DFT results

PBE0 predicts that scheelite O4SrW (I4_1/a) has a calculated band gap of 6.79 eV.

r2SCAN+rVV10 predicts that an AsPSr2Zn(100) slab (P2_1/m) (d_slab = 21.1 Å) has a calculated band gap of 0.80 eV.

GW (G₀W₀@r2SCAN) gives BCaN3Sr2 (P4/mmm) a calculated band gap of 1.77 eV.

HISS predicts that HfSn4Ti6 (R-3m) has a calculated band gap of 0.00 eV.

PBEsol+DMFT predicts that a CoO3Te(001) slab (Pnma) (d_slab = 10.5 Å) (remark: not the ground state) has a calculated band gap of 3.94 eV.

HSE12 predicts that Mn2As2O7 (C2/m) (remark: not the ground state) has a calculated band gap of 3.51 eV.

HSE06 hybrid DFT predicts that Ag2I4Te (I4/m) has a calculated band gap of 2.48 eV.

HSE03 predicts that the (010) surface of CuCd2GaS4 (Cm) (5.8 Å film) has a calculated band gap of 1.66 eV.

HSE06 hybrid DFT predicts that the (100) surface of Pb3SeTe2 (Pmmn) (4.5 Å film) has a calculated band gap of 1.61 eV.

r2SCAN meta-GGA predicts that a Ca3Si4Zn2(001) slab (C2/m) (d_slab = 16.2 Å) has a calculated band gap of 0.00 eV.

DFT (PBEsol) predicts that CoNiRu2Cu3 (Imm2) has a calculated band gap of 0.00 eV.

HSE06 hybrid DFT gives the (001) surface of ZrCuGe (P4/nmm) (20.0 Å film) a calculated band gap of 0.00 eV.